DFT results

Compound  Case  Method  Wiberg bond order between the central Hf and the leaving N  IAO partial charge of the central Hf [e]  Leaving N atom charge (IAO) [e]
the third transition state in the aqueous cleavage of the Hf-N bond of HfF3-NH2 (a cluster model of the oxidised surface of a nitride of Hf) by H2O2 (keeping its O-O bond)  3 further explicit waters, etchant at 1 mol/L, a path on which the metal first binds the new group; at this point: Hf-N breaks and H transfer  ωB97M-V/SMD//B3LYP-D4  0.15  1.79  -0.83
third transition state in the aqueous cleavage of the Hf-N bond of Hf(OH)3-NHHf(OH)3 (a cluster model of the oxidised surface of a nitride of Hf) by H2O2 (keeping its O-O bond)  3 further explicit waters, etchant at 1 mol/L, a path on which the metal first binds the new group; at this point: H transfer  ωB97M-V/SMD//B3LYP-D4  0.46  1.66  -1.00